DFT results

Crystal & Space group & System & Theory & Remark & Result & lab value \\
\hline
full-Heusler ScNi$_{2}$In & - & - & r2SCAN meta-GGA & - & electrical resistivity of a square nanowire 8 nm wide at 300 K (r2SCAN, with any SOC correction) 21.7 uOhm cm; τ$_{Drude}$ (300 K, r2SCAN, SOC-corrected where applicable) 11.8 fs; r2SCAN Ziman electron-phonon resistivity at 77 K, SOC-corrected where applicable 2.64 uOhm cm; bare plasma frequency from the r2SCAN functional, after any correction for spin-orbit effects 5.37 eV; temperature coefficient of the phonon-limited resistivity at 300 K (r2SCAN, with any spin-orbit correction) 0.352 % per K; resistivity anisotropy ρ$_{max}$/ρ$_{min}$ (r2SCAN, with any spin-orbit correction) 1.00 & - \\
GdTiSbO$_{6}$ & P312 & - & r²SCAN+U & - & volume 13 Å3/atom & - \\
NbW$_{4}$ & C2/m & - & r2SCAN meta-GGA & - & net magnetic moment μ 0.0 Bohr magnetons per atom & - \\
Tm$_{2}$S$_{3}$ & Pnma & (101)-oriented surface & r²SCAN+rVV10 & 4f levels left out & E$_{vac}$ − E$_{VBM}$ 6.4 eV & - \\
MnIrO$_{4}$ & Cmmm & - & r²SCAN+rVV10 & - & maximum local magnetic moment 2.68 μ_B; magnetization 0.41 T; abs((N_↑ − N_↓)/(N_↑ + N_↓)) at E$_{F}$ 65 %; energy advantage of parallel spin alignment over the best alternative arrangement 10 meV per magnetic atom & - \\
Cs$_{3}$Mn$_{3}$V$_{4}$O$_{16}$ & P$\bar{1}$ & temperature: 300 & HSE06 hybrid DFT & without scattering by spins & lattice thermal conductivity along the most conductive direction at 300 K from the Boltzmann transport equation with HSE06 1.24 W/m·K; HSE06-BTE average κ$_{lat}$ at 300 K with no isotope scattering 0.85 W/m·K; a-axis lattice thermal conductivity at 300 K (BTE, HSE06) 0.97 W/m·K; phononic thermal conductivity κ$_{ph}$ parallel to the crystallographic b axis at 300 K from the BTE at the HSE06 level 1.11 W/m·K; lattice thermal conductivity along the c axis at 300 K (BTE, HSE06) 0.47 W/m·K & - \\
SrSc$_{2}$O$_{4}$ & Cmcm & temperature: 300, mass of: Sc, mass: 175.0 & Boltzmann equation in r²SCAN, with Sc's mass set to 175 & - & average lattice thermal conductivity at 300 K (BTE, r2SCAN) with the atomic mass of one element changed 7.80 W/m·K; r2SCAN Boltzmann-transport lattice thermal conductivity κ$_{l}$ along the best-conducting direction at 300 K after mass substitution on one element 10.24 W/m·K; smallest principal component of the lattice thermal conductivity tensor at 300 K from the Boltzmann transport equation with r²SCAN and a modified mass for one element 6.37 W/m·K; κ$_{L}$,max/κ$_{L}$,min at 300 K (r²SCAN, BTE, mass of one element modified) 1.61; mean phonon thermal conductivity of the isotopically pure crystal at 300 K from the Boltzmann transport equation in r2SCAN, with the mass of one element altered 7.81 W/m·K; r²SCAN BTE mode-averaged phonon linewidth normalized by frequency at 300 K with mass substitution on one element 2.15 % & - \\
BaZnO$_{2}$ & P3$_{1}$21 & - & r2SCAN meta-GGA & - & κ$_{ph}$,a (300 K, r2SCAN BTE) 2.70 W/m·K; lattice thermal conductivity along the b axis at 300 K (BTE, r2SCAN) 2.70 W/m·K; c-axis κ$_{lat}$ at 300 K from first-principles Boltzmann transport (r²SCAN) 3.13 W/m·K; Λ$_{50}$ at 300 K (phonon BTE, r2SCAN) 41.2 nm; r2SCAN-BTE orientationally averaged lattice thermal conductivity at 300 K in the isotopically pure limit 2.85 W/m·K; 4ph scattering rate Γ$_{4ph}$ normalised by the total rate for heat-carrying modes at 300 K (BTE with r2SCAN force constants) 10.0 % & - \\
orthorhombic CaZrO$_{3}$ & Pnma & - & r²SCANh & - & formation energy per atom -3.6 eV atom⁻¹ & formation enthalpy -1766.9 kJ/mol, or -3.6625 eV/atom (perovskite, 298.15 K) \\
PbPt$_{2}$Te$_{3}$ & P$\bar{3}$m1 & - & optB86b-vdW & - & formation energy per atom -0.4 eV atom⁻¹ & - \\
K$_{2}$Pd$_{4}$P$_{3}$ & I$\bar{4}$m2 & - & anisotropic Eliashberg theory in r²SCAN & - & superconducting transition temperature from anisotropic Eliashberg theory in r2SCAN, including any correction for spin-orbit coupling 12.4 K & - \\
4H hexagonal perovskite BaRhO$_{3}$ & - & - & r2SCAN meta-GGA & - & volumetric mass density 6.95 g/cm^3; energy above the lowest-energy combination of other phases 15 meV atom⁻¹; cohesive energy of the solid 5.05 eV atom⁻¹; Fermi-level density of states 0.49 per eV per atom & - \\
TaNiB$_{2}$ & Pnma & (210)-oriented surface, spin-restricted & r2SCAN meta-GGA & - & specific surface energy 2.8 J m⁻² & - \\
calcite-type GaBO$_{3}$ & - & - & r2SCAN meta-GGA & - & κ$_{ph}$,a (300 K, r2SCAN BTE) 16.91 W/m·K; lattice thermal conductivity along the b axis at 300 K (BTE, r2SCAN) 16.91 W/m·K; c-axis κ$_{lat}$ at 300 K from first-principles Boltzmann transport (r²SCAN) 17.51 W/m·K; Λ$_{50}$ at 300 K (phonon BTE, r2SCAN) 38.9 nm; r2SCAN-BTE orientationally averaged lattice thermal conductivity at 300 K in the isotopically pure limit 17.45 W/m·K; 4ph scattering rate Γ$_{4ph}$ normalised by the total rate for heat-carrying modes at 300 K (BTE with r2SCAN force constants) 2.9 % & - \\
HgP & R$\bar{3}$m & - & HSE06 hybrid DFT & - & calculated minimum direct energy gap 0.87 eV & - \\
Fe$_{3}$Pd$_{8}$ & C2/m & - & r²SCAN, with independent particles & - & thin-film extinction coefficient (k) at λ = 193 nm 1.63; n (film, λ = 193 nm) 0.97; thickness giving an optical density (OD) of 3 at a wavelength of 193 nm 69 nm & - \\
ZnBe$_{3}$Te$_{4}$ & P$\bar{4}$3m & temperature: 300 & Boltzmann equation in the hybrid HSE06 & - & mean phonon thermal conductivity at 300 K from Boltzmann transport with the HSE06 hybrid functional 25.66 W/m·K; smallest principal value of the HSE06 BTE lattice thermal conductivity tensor at 300 K 25.66 W/m·K; max/min LTC anisotropy at 300 K (DFT-HSE06 + BTE) 1.00; HSE06 mean relative line width of the phonon modes at 300 K from the Peierls-Boltzmann equation 0.41 % & - \\
Mg2ZnS3 & Cc & - & r2SCAN meta-GGA & - & κ$_{ph}$,a (300 K, r2SCAN BTE) 13.50 W/m·K; lattice thermal conductivity along the b axis at 300 K (BTE, r2SCAN) 11.65 W/m·K; c-axis κ$_{lat}$ at 300 K from first-principles Boltzmann transport (r²SCAN) 13.66 W/m·K; Λ$_{50}$ at 300 K (phonon BTE, r2SCAN) 111.5 nm; r2SCAN-BTE orientationally averaged lattice thermal conductivity at 300 K in the isotopically pure limit 13.29 W/m·K; r2SCAN four-phonon scattering fraction for heat-carrying modes at 300 K 7.9 % & - \\
La3SnO & Pm-3m & - & Eliashberg theory (on r²SCAN's linear response, with PBEsol's spin-orbit correction) & - & Sommerfeld constant from r2SCAN with any spin-orbit coupling correction included 18.81 mJ/(mol K²); superconducting transition temperature from anisotropic Eliashberg theory in r2SCAN, including any correction for spin-orbit coupling 4.5 K; electron-phonon coupling constant λ 0.78; isotropic Migdal–Eliashberg critical temperature 4.3 K; r2SCAN Fermi-surface spread of the superconducting gap Δ$_{k}$, including any spin-orbit correction 28 %; London penetration depth λ$_{L}$ in the clean limit 56 nm & - \\
Sc3PtCu2 & P-3m1 & - & r2SCAN meta-GGA & - & modulus of elasticity in shear 47 GPa; elastic modulus 124 GPa & - \\
Sc$_{3}$Mg$_{2}$Pd$_{3}$ & P6$_{3}$/mcm & - & r2SCAN meta-GGA & - & electrical resistivity of a square nanowire 8 nm wide at 300 K (r2SCAN, with any SOC correction) 75.3 uOhm cm; τ$_{Drude}$ (300 K, r2SCAN, SOC-corrected where applicable) 7.8 fs; r2SCAN Ziman electron-phonon resistivity at 77 K, SOC-corrected where applicable 13.12 uOhm cm; bare plasma frequency from the r2SCAN functional, after any correction for spin-orbit effects 2.95 eV; phonon-limited TCR at 300 K 0.354 % per K; resistivity anisotropy ρ$_{max}$/ρ$_{min}$ (r2SCAN, with any spin-orbit correction) 1.31 & - \\
InP$_{3}$O$_{9}$ & Cc & - & HSE06 hybrid DFT & - & calculated band gap E$_{g}$ 6.6 eV & InP3O9 (phase not stated): band gap 5.6 eV \\
Mg$_{2}$ZrSn & Fm$\bar{3}$m & - & r2SCAN meta-GGA & - & calculated band gap E$_{g}$ 0.0 eV & - \\
Hf2InN & P63/mmc & - & r2SCAN meta-GGA & - & modulus of elasticity in shear 96 GPa; elastic modulus 240 GPa & - \\
PrCuCd & P$\bar{6}$2m & - & r²SCAN, with independent particles & - & thin-film extinction coefficient (k) at λ = 193 nm 1.70; n (film, λ = 193 nm) 0.96 & - \\
KV$_{3}$O$_{7}$ & C2/m & - & HSE06, on the structure from r²SCAN, of the electrons alone, at long wavelengths & - & refractive index anisotropy (Δn) 0.665; index of refraction (n) 2.205 & - \\
MgIn$_{2}$Se$_{2}$S$_{2}$ & R$\bar{3}$m & (0001)-oriented surface & r²SCAN+rVV10 & - & E$_{vac}$ − E$_{VBM}$ 6.0 eV & - \\
Ca$_{4}$Nb$_{2}$O$_{9}$ & P$\bar{3}$c1 & (0001)-oriented surface & r2SCAN meta-GGA & - & specific surface energy 0.9 J m⁻² & - \\
Ti$_{5}$VC$_{3}$ & C2/m & - & r2SCAN meta-GGA & - & modulus of elasticity in shear 92 GPa; elastic modulus 230 GPa & - \\
orthorhombic ZnGeN2 & Pna21 & - & r²SCAN+rVV10 & - & largest longitudinal-mode acousto-optic figure of merit 4.26 10⁻¹⁵ s³/kg; Brillouin figure (n⁷p²/ρv)_max 73.0 10⁻⁹ m² s/kg; dn_avg/dP -4.05 10⁻³ per GPa; maximum stress-optic coefficient 5.26 per TPa & - \\
Mg$_{2}$Tl & P$\bar{6}$2m & (20$\bar{2}$1)-oriented surface & r2SCAN meta-GGA & - & specific surface energy 0.6 J m⁻² & - \\
LiGaSi$_{2}$O$_{6}$ & C2/c & - & r²SCAN+rVV10 & - & net magnetic moment μ 0.0 Bohr magnetons per atom & - \\